Compound; Case; Theory; Remark; Result
clean Si0.5Ge0.5(001)-2×1, strained to the lattice of Si (−2.0%); reaction BH3(g) → BH2* + H* (dissociative adsorption) at the two atoms of one dimer (bare Si and bare Si), 2.36 nm² cell; r2SCAN+rVV10; one random arrangement of the alloy; "change in activation energy on including ZPE, with the adsorbed state as the initial state -0.05 eV; zero-point correction to ETS, with the separated reactants as the zero of energy 0.05 eV; ZPE contribution to the adsorption energy of the precursor state before reaction 0.10 eV; zero-point vibrational energy (ZPVE) correction to the reaction energy of the product relative to the separated reactants 0.07 eV"
Si(001)-2x1:Cl; "reaction SiH4(g) + Cl* → H* + SiH3Cl(g) (exchange with a surface group; the two bonds swap partners) at a surface Si atom, 2.36 nm² simulation cell"; r2SCAN+rVV10; -; "change in activation energy on including ZPE, with the adsorbed state as the initial state 0.01 eV; zero-point correction to ETS, with the separated reactants as the zero of energy 0.04 eV; ZPE contribution to the adsorption energy of the precursor state before reaction 0.03 eV; ZPE correction to the reaction energy, separated reactants → separated products 0.03 eV"
clean Ge(001)-2×1, strained by +1.5% in its plane; reaction GeH4(g) → GeH3* + H* (dissociative adsorption) at the two atoms of one dimer (bare Ge and bare Ge), 2.64 nm² cell; r2SCAN+rVV10; -; "change in activation energy on including ZPE, with the adsorbed state as the initial state -0.05 eV; zero-point correction to ETS, with the separated reactants as the zero of energy -0.03 eV; ZPE contribution to the adsorption energy of the precursor state before reaction 0.02 eV; zero-point vibrational energy (ZPVE) correction to the reaction energy of the product relative to the separated reactants 0.03 eV"
α-cristobalite SiO₂ cut along the (101) plane and hydroxylated to 4.9 Q³ Si–OH groups per nm²; etch step (*O)3SiF + MeOH(g) → (*O)2SiF(OCH3) + *OH (MeOH breaking the Si-O back bond), lateral cell size: 1.63 nm²; r2SCAN+rVV10; -; "ΔE_ZPE, adsorbed reactant to TS -0.10 eV; ZPE correction to ETS (referenced to the separated reactants) -0.04 eV; zero-point contribution to the adsorption energy of the reactant 0.06 eV; change in zero-point energy from the separated reactants to the product 0.05 eV"
amorphous Si₂N₂O with NH₂, OH and NH surface densities of 1.7, 3.4 and 3.4 nm⁻², respectively; etch step (*NH)2(*O)Si(OH) + HF(g) → (*NH)(*O)SiF(OH) + *NH2 (HF breaking the Si-N back bond), attack on the 1.73 Å bond of the Si with pre-reaction bonds to O (1.62, 1.66 Å) and N (1.70, 1.73 Å), in a cell of 1.18 nm²; r2SCAN+rVV10; "one patch of a glass that a learned potential made; one site of one small amorphous model; the surface is metastable, as it has a lower form"; "ΔE_ZPE, adsorbed reactant to TS 0.05 eV; ZPE correction to ETS (referenced to the separated reactants) 0.11 eV; zero-point contribution to the adsorption energy of the reactant 0.07 eV"
hydroxyl-covered α-Al₂O₃(0001) surface bearing 15.3 bridging OH groups nm⁻²; "reaction O-AlMe2* + O3 → O-AlMe(OOOMe)* (oxidant's insertion; following O-H* + AlMe3 → O-AlMe2* + CH4; the grafted Al is bonded to one O and one OH of the surface), 1.37 nm² simulation cell"; r2SCAN+rVV10; "its electronic state is in doubt; the surface has already gained unpaired spins"; "change in activation energy on including ZPE, with the adsorbed state as the initial state 0.01 eV; ZPE contribution to the adsorption energy of the precursor state before reaction 0.00 eV"